Computed values

According to LDA, the (100) facet of MoRbPO5Cl in P4/nmm (6.5 Å film) has a computed band gap of 0.52 eV.

At the rev-vdW-DF2 level, a (110) film of W2PtPd3 (about 9 Å thick (on the ordered crystal's own axes)) shows an electron work function of 5.26 eV.

According to vdW-DF3-opt1, Sn substituting for Zn in Al3Ga4ZnCa2 in P-4m2 (1 in 4) has a DOS within ~0.4 eV of EF of 0.232 states/eV per atom.

According to r²SCAN+SOC, Hf substituting for Ca in NiRh4Ca2B4 in Fmmm (1 in 8) has a DOS within ~0.4 eV of EF of 0.225 states/eV per atom.

At the PBEsol level, Al substituting for Ge (site 2 of 3) in InPd3Sr2Ge4 in C222 (1 in 12) shows a DOS within ~0.4 eV of EF of 0.422 states/eV per atom.

According to r2SCAN, Au3BaSi in I4mm has a lattice parameter a of 4.702 Å and a c lattice constant of 10.23 Å.

According to r2SCAN, Y5Ge3 in P6_3/mcm has a DOS within ~0.4 eV of EF of 0.523 states/eV per atom.

According to r2SCAN, Pd2GdSiGe in Cmcm has a computed band gap of 0.00 eV.

At the HSE06 level, the (001) facet of TiV2O5 in Cmcm (14.6 Å film) (remark: doubtful: the result may have an error that comes from the set-up or the analysis) shows a maximum local spin moment of 1.634 Bohr magnetons.

According to SCAN+rVV10, a sheet of ZrTe3 in P21/m (1 layer) (remark: doubtful: it includes the strain energy of another functional's geometry) has a heat of formation of -0.73 eV per atom.

According to mBEEF, Sr substituting for Ba in BaSi2 in R-3m (1 in 8) has a substitutional energy of -0.04 eV.

According to PBEsol, Mo substituting for Nb in Nb3Te4 in P6_3/m (1 in 12) has a substitutional energy of 0.82 eV.

At the PBEsol level, a neutral N monovacancy (5-fold site) in VCa2N3 in Cmc2_1 (36-atom cell) shows a total magnetization of the cell of 1 Bohr magnetons and a maximum local spin moment of 0.288 Bohr magnetons.

According to PBEsol, a two-dimensional crystal of TaSSe has a computed E_LUMO − E_HOMO of 0.000 eV.

According to rVV10, Sc substituting for Hf (site 3 of 4) in Hf4SSe3Te4 in Pm (1 in 8) has a substitutional energy of -0.52 eV.

According to LDA, the (10-10) facet of Al5CuY3 in P-62m (18.1 Å film) has an electron work function of 3.49 eV.

At the PBEsol level, a neutral Zr monovacancy (site 2 of 3) in Zr3TiC2Sn2 in P3m1 (32-atom cell) shows a DOS within ~0.4 eV of EF of 0.358 states/eV per atom.

According to LDA, the (11-20) facet of Mg2CaS3 in P-3m1 (9.4 Å film) has an ionization potential (IP) of 4.91 eV.

According to r2SCAN, the (11-20) facet of Cu3NiCo2 in P3m1 (3.7 Å film) has a net magnetic moment μ of 0.80 μB per atom.

According to r2SCAN, the (10-10) facet of AuPdSb2 in P-3m1 (11.1 Å film) has a γ_surf of 0.56 J m-2.

According to PBEsol, the (110) facet of PtCoSi in F-43m (7.7 Å film) has a net magnetic moment μ of 0.15 μB per atom.

According to LDA, the (11-20) facet of Y2PTe in P6_3/mmc (8.1 Å film) has an electron work function of 3.81 eV.

At the LDA level, Cl substituting for S (site 4 of 4) in V2WTaS8 in P-6m2 (1 in 24) (remark: doubtful: it includes the strain energy of another functional's geometry) shows a substitutional energy of 0.66 eV.

At the PBEsol level, Al5Rh2Hf in I4/mmm shows a cell volume per atom of 15.2 A^3/atom.